Simulation summary

crystal  symmetry  method  remark  E_form [eV atom⁻¹]
LaYSc2Au4In4  C2/m  DFT (LDA)  doubtful: it includes the strain energy of another functional's geometry  -0.68
La4In2O  I4/mmm  DFT (r2SCAN)  -  -1.25
Cd2Sn2ZnSe5  R3m  DFT-PBEsol  -  -0.40
ordered Sn0.25Ge0.75S2  C2  WC  doubtful: it includes the strain energy of another functional's geometry  -0.33
CsKRbBiF6  R3  rMS-RPBEl  -  -2.51
Ca7MgSeSTe6  Pm  DFT-PBEsol  -  -1.52
SnGe4C  I-4m2  DFT (LDA)  -  0.53
RuIrNiAl3  P3m1  BLYP  -  -0.83